Computed values

[SevenNet-0 (machine-learned potential)] In2SeS (space group Pmn21) (remark: without LO-TO splitting): highest zone-center phonon frequency = 264 cm-1
[PET-MAD-S 1.6 (machine-learned potential)] ordered GeS₀.₂Se₀.₄Te₀.₄ (space group Imm2) (remark: without LO-TO splitting): highest zone-center phonon frequency = 235 cm-1